Calculated properties

At the r2SCAN meta-GGA level, the (2 0 1) facet of Sr₆Sc₂Al₄O₁₅ (C2, no. 5) (half a plane of SrO termination above SrAlO) shows a surface energy per unit area of 1.5 J m⁻². According to r2SCAN meta-GGA, the (101) surface of Dy2Ni2Al (Immm) (ending in half a plane of Ni over Dy) has a surface energy per unit area of 1.6 J m⁻². According to r2SCAN meta-GGA, the (011̄2) facet of Ba₃Sc₄O₉ (R3̄, no. 148) (half a plane of BaO termination above O) has a surface energy per unit area of 0.9 J m⁻². At the r2SCAN meta-GGA level, the (1 0 0) facet of BGO (Bi₄Ge₃O₁₂) (half a plane of Ge termination above 2 O) shows a surface energy per unit area of 1.0 J m⁻².